Simulation summary

monoclinic Fe-Pd-Ag compound Fe₂Pd₆Ag in C2/m / r2SCAN / minimum atomic pair distance r_min: 2.534 Å
trigonal calcium gold indium germanide Ca₃AuIn₃Ge₂ in P31m, neutral B interstitial defect (Bᵢ), 27-atom host supercell / rev-vdW-DF2 / density of electronic states g(E) within roughly 0.4 eV on either side of the Fermi level: 0.332 states/eV per atom
Ca5InSi2 in Fmmm, neutral In-on-Si antisite, 32-atom cell, from the pure elements / PET-OMat-S (machine-learned potential) / E_form: 0.6 eV
B1 niobium monocarbide, La-on-Nb substitution (LaNb), site fraction 1/27 / r2SCAN / density of electronic states g(E) within roughly 0.4 eV on either side of the Fermi level: 0.355 states/eV per atom